Computed values

When 2-atom Mo cluster on H-passivated Si(111) with one H per surface Si atom (lowest-energy configuration found, surface reaction allowed) is calculated with rev-vdW-DF2 (remark: the same calculation in r2SCAN+rVV10 missed its lab check; it reacts with the surface, and a lower structure may well be missing), the binding energy per atom relative to isolated adatoms (positive = bound) is 0.69 eV, the formation energy per atom with respect to bulk metal is 2.82 eV and the per-atom atomization energy of the supported cluster, to free atoms and the bare surface is 3.94 eV.
We ran RPBE on cluster of 3 Au atoms on Ru(0001) (most stable configuration found, no reaction with the surface) (remark: the same calculation in r2SCAN+rVV10 missed its lab check) and found that its binding energy per atom relative to isolated adatoms (positive = bound) is 0.02 eV, its reaction energy for cluster(N) → cluster(N−1) + isolated adatom, all adsorbed is 0.07 eV, its formation energy per atom with respect to bulk metal is -0.31 eV and its per-atom atomization energy of the supported cluster, to free atoms and the bare surface is 2.77 eV.
When a cluster of 4 Ti atoms on graphene (most stable configuration found, no reaction with the surface) is calculated with rev-vdW-DF2 (remark: the same calculation in r2SCAN+rVV10 missed its lab check), the binding energy per atom relative to isolated adatoms (positive = bound) is 1.56 eV, the reaction energy for cluster(N) → cluster(N−1) + isolated adatom, all adsorbed is 2.13 eV, the formation energy per atom with respect to bulk metal is 2.05 eV, the per-atom atomization energy of the supported cluster, to free atoms and the bare surface is 3.34 eV and the splitting energy into 2-atom + 2-atom adsorbed clusters is 2.43 eV.
When the α-Al$_2$O$_3$(0001)-supported Au_5 cluster (bare support) (most stable configuration found, no reaction with the surface) is calculated with rev-vdW-DF2 (remark: the same calculation in r2SCAN+rVV10 missed its lab check; the flat form isn't level), the binding energy per atom relative to isolated adatoms (positive = bound) is 1.27 eV, the reaction energy for cluster(N) → cluster(N−1) + isolated adatom, all adsorbed is 1.27 eV, the formation energy per atom with respect to bulk metal is 1.08 eV, the per-atom atomization energy of the supported cluster, to free atoms and the bare surface is 2.29 eV and the splitting energy into 3-atom + 2-atom adsorbed clusters is 0.94 eV.
When a 2-atom Ru cluster on bare GaN(10-10) (lowest form found, unreacted with the surface) is calculated with r2SCAN+rVV10 (remark: this method missed its lab check), the binding energy per atom relative to isolated adatoms (positive = bound) is 1.10 eV, the reaction energy for cluster(N) → cluster(N−1) + isolated adatom, all adsorbed is 2.19 eV, the formation energy per atom with respect to bulk metal is 2.59 eV and the per-atom atomization energy of the supported cluster, to free atoms and the bare surface is 4.08 eV.
We ran HSE06+D3(BJ)//r2SCAN+rVV10 on a cluster of 2 Au atoms on adsorbate-free Ge(100) in the p(2×2) buckled-dimer reconstruction (most stable configuration found, no reaction with the surface) (remark: the same calculation in r2SCAN+rVV10 missed its lab check; may include a change of the surface itself) and found that its binding energy per atom relative to isolated adatoms (positive = bound) is 0.09 eV, its reaction energy for cluster(N) → cluster(N−1) + isolated adatom, all adsorbed is 0.17 eV and its per-atom atomization energy of the supported cluster, to free atoms and the bare surface is 2.88 eV.
We ran DFT-PBEsol on a 3-atom antimony cluster on the bare (001) face of β-Mo$_2$N (most stable configuration found, no reaction with the surface) (remark: the same calculation in r2SCAN+rVV10 missed its lab check) and found that its binding energy per atom relative to isolated adatoms (positive = bound) is -0.61 eV, its reaction energy for cluster(N) → cluster(N−1) + isolated adatom, all adsorbed is -0.12 eV and its per-atom atomization energy of the supported cluster, to free atoms and the bare surface is 4.31 eV.
We ran rev-vdW-DF2 on Zn_6 on single-layer WSe$_2$ (most stable configuration found, no reaction with the surface) (remark: the same calculation in r2SCAN+rVV10 missed its lab check; a larger cell may hold a lower, longer shape) and found that its binding energy per atom relative to isolated adatoms (positive = bound) is 0.20 eV, its reaction energy for cluster(N) → cluster(N−1) + isolated adatom, all adsorbed is 0.44 eV, its formation energy per atom with respect to bulk metal is 0.76 eV, its per-atom atomization energy of the supported cluster, to free atoms and the bare surface is 0.35 eV, its splitting energy into 4-atom + 2-atom adsorbed clusters is 0.52 eV and its splitting energy into 3-atom + 3-atom adsorbed clusters is 0.47 eV.
When the clean Ta-terminated θ-TaN(0001) surface with an adsorbed Co_4 cluster (most stable configuration found, no reaction with the surface) is calculated with r2SCAN+rVV10 (remark: this method missed its lab check; the program warned about an electronic state; the slab's magnetism may be an artefact; its magnetic state differs between methods), the binding energy per atom relative to isolated adatoms (positive = bound) is 0.01 eV, the reaction energy for cluster(N) → cluster(N−1) + isolated adatom, all adsorbed is 0.12 eV, the per-atom atomization energy of the supported cluster, to free atoms and the bare surface is 4.80 eV and the splitting energy into 2-atom + 2-atom adsorbed clusters is 0.23 eV.
When cluster of 3 Mg atoms on W(110) (most stable configuration found, no reaction with the surface) is calculated with r2SCAN+rVV10 (remark: this method missed its lab check; a much lower form may have been missed), the binding energy per atom relative to isolated adatoms (positive = bound) is 0.04 eV, the reaction energy for cluster(N) → cluster(N−1) + isolated adatom, all adsorbed is 0.09 eV, the formation energy per atom with respect to bulk metal is -0.65 eV and the per-atom atomization energy of the supported cluster, to free atoms and the bare surface is 2.47 eV.
When Mo_3 adsorbed on Cl-covered α-cristobalite SiO$_2$(101) (4.9 Cl/nm²) (most stable configuration found, no reaction with the surface) is calculated with r2SCAN+rVV10 (remark: this method missed its lab check; rests on an intact structure that is metastable against reacting with the surface), the binding energy per atom relative to isolated adatoms (positive = bound) is 1.42 eV, the reaction energy for cluster(N) → cluster(N−1) + isolated adatom, all adsorbed is 1.73 eV, the formation energy per atom with respect to bulk metal is 4.33 eV and the per-atom atomization energy of the supported cluster, to free atoms and the bare surface is 1.66 eV.
We ran rev-vdW-DF2 on a cluster of 3 Fe atoms on the bare monoclinic HfO$_2$(-111) surface (most stable configuration found, no reaction with the surface) (remark: the same calculation in r2SCAN+rVV10 missed its lab check; rests on an intact structure that is metastable against reacting with the surface) and found that its binding energy per atom relative to isolated adatoms (positive = bound) is 1.18 eV and its reaction energy for cluster(N) → cluster(N−1) + isolated adatom, all adsorbed is 1.88 eV.